{"formula": "ordered CdTe0.5S0.5(100)", "sg": "P-4m2", "xc": "DFT-r2SCAN", "surface energy [J/m²]": 0.3}
{"formula": "LiHf3N4(001)", "sg": "I4/mmm", "xc": "DFT-r2SCAN", "surface energy [J/m²]": 1.5}
{"formula": "TlBa2NbO6(20-25)", "sg": "R-3", "xc": "DFT-r2SCAN", "remark": "may be polar", "surface energy [J/m²]": 1.1}
{"formula": "4H-zinc sulfide(21-30)", "sg": "P6_3mc", "xc": "DFT-r2SCAN", "surface energy [J/m²]": 0.6}
{"formula": "BaV2O6", "sg": "Pbam", "case": "(021) surface", "xc": "r2SCAN+rVV10", "surface energy [J/m²]": 0.6}
{"formula": "LaPt4Cu(20-21)", "sg": "P-6m2", "xc": "DFT-r2SCAN", "surface energy [J/m²]": 1.6}
{"formula": "Mg2NiO3(10-12)", "sg": "P-3m1", "xc": "DFT-r2SCAN", "surface energy [J/m²]": 1.1}
{"formula": "Cu2SiTe3(110)", "sg": "Cmc2_1", "xc": "DFT-r2SCAN", "surface energy [J/m²]": 0.3}
{"formula": "Tl2SrSb4Si4O20(010)", "sg": "Pc", "xc": "r2SCAN+rVV10", "surface energy [J/m²]": 1.5}
{"formula": "LiIrMo3O8", "sg": "P63mc", "case": "(10-10) surface", "xc": "r2SCAN+U", "surface energy [J/m²]": 1.8}
{"formula": "ordered WGe0.5Si1.5(110)", "sg": "P4mm", "xc": "DFT-r2SCAN", "surface energy [J/m²]": 2.2}
{"formula": "Cu(CO)(N2)(BF4)", "sg": "Cm", "case": "(31-1) surface plane", "xc": "r2SCAN+U+rVV10", "surface energy [J/m²]": 0.1}
{"formula": "Sc3In3Te4I4(01-12)", "sg": "R3m", "xc": "r2SCAN+rVV10", "remark": "perhaps lowered by a distortion", "surface energy [J/m²]": 0.2}
{"formula": "NaGaGeSi2As2(11-20)", "sg": "R3m", "xc": "r2SCAN+rVV10", "surface energy [J/m²]": 1.1}
{"formula": "Ba2PbSbO6(0001)", "sg": "R-3", "xc": "DFT-r2SCAN", "surface energy [J/m²]": 0.5}
{"formula": "PaRu3C(111)", "sg": "Pm-3m", "xc": "r2SCAN+rVV10", "surface energy [J/m²]": 2.3}
{"formula": "Cs2ZrBi2(100)", "sg": "Ibam", "xc": "DFT-r2SCAN", "surface energy [J/m²]": 0.2}
{"formula": "Rh2B(310)", "sg": "P4_2/mnm", "xc": "DFT-r2SCAN", "remark": "perhaps lowered by a distortion", "surface energy [J/m²]": 1.9}
{"formula": "CuPt-ordered GaAs0.5P0.5(11-26)", "xc": "DFT-r2SCAN", "surface energy [J/m²]": 1.0}
{"formula": "MnGe2O6(100)", "sg": "Pnnm", "xc": "DFT-r2SCAN", "surface energy [J/m²]": 1.1}
{"formula": "Rb2HgZn2GeTe6(110)", "sg": "C2/c", "xc": "DFT-r2SCAN", "surface energy [J/m²]": 0.2}
{"formula": "pseudowollastonite (calcium metasilicate)", "sg": "C2/c", "case": "(113) surface plane", "xc": "DFT-r2SCAN", "remark": "may be polar", "surface energy [J/m²]": 1.0}
{"formula": "TaVRe2(331)", "sg": "Fm-3m", "xc": "DFT-r2SCAN", "surface energy [J/m²]": 3.6}
{"formula": "K3LiCuSiAs3(10-12)", "sg": "P-6", "xc": "r2SCAN+rVV10", "surface energy [J/m²]": 0.6}